Calculated properties

[r²SCAN] LiCa2Si2 in P4/mbm: K0 = 43 GPa
[GGA-PBE] Zr3V5N4 (zirconium vanadium nitride) in Pmm2: K0 = 212 GPa
[r2SCAN+rVV10] KCd4As3 (potassium cadmium arsenide) in P4/mmm: K0 = 33 GPa
[r²SCAN] intermetallic BaRh2Sn2 in I4/mmm, NM calculation: K0 = 66 GPa
[r²SCAN] W3CrSi8 (tungsten chromium silicide) in P4/mmm: K0 = 227 GPa
[r2SCAN+rVV10] Rb2HgO2 (rubidium mercury oxide) in I4/mmm: K0 = 32 GPa
[r2SCAN+U] FeRuO4 in P21/c: K0 = 212 GPa
[r²SCAN] Sr2Mg(BO3)2 in C2/m: K0 = 109 GPa
[r2SCAN+U] TiVO4 (titanium vanadium oxide) in Pmc21: K0 = 89 GPa
[r²SCAN] PaNiSi (protactinium nickel silicide) in P-6m2: K0 = 143 GPa
[r²SCAN] FeBe3 in I4/mmm: K0 = 150 GPa
[r2SCAN+rVV10] Gd2Mn2I (gadolinium manganese iodide) in P63/mmc: K0 = 47 GPa
[r2SCAN+rVV10] cesium platinide in Pnma: K0 = 17 GPa
[r²SCAN] KBa2Bi2O7 (potassium barium bismuth oxide) in I4mm: K0 = 95 GPa
[GGA-PBE] sodium borohydride in Cc: K0 = 14 GPa; vs experiment: NaBH4 (Fm-3m): bulk modulus 15 GPa
[r²SCAN] Ru2CrSi in Fm-3m: K0 = 271 GPa
[r²SCAN] KBaRe2O6 (potassium barium rhenium oxide) in Fm-3m: K0 = 207 GPa
[GGA-PBE] ErCo2B2 in P-1: K0 = 171 GPa
[r²SCAN] intermetallic Sc3Ni2In4 in P-6: K0 = 92 GPa
[r²SCAN] PbNbSe2 (lead niobium selenide) in P-6m2: K0 = 64 GPa
[GGA-PBE] beta-sodium aluminate: K0 = 80 GPa
[r²SCAN] La2GdNi6 in I41/amd: K0 = 115 GPa
[r²SCAN] ScCuGe (scandium copper germanide) in P-62m: K0 = 114 GPa
[r²SCAN] Si2CN in Pnnm: K0 = 172 GPa